First-principles data

compound; space group; case; theory; remark; vF (Fermi-surface average) [×10⁵ m/s]
AuTe₂I; Pmma; structure optimized with r2SCAN, axes chosen so that a > c > b; DFT-PBEsol; "without dispersion, so weakly bound layers or chains may lie too far apart; its Fermi surface is small, so slight doping could change this greatly"; 4.23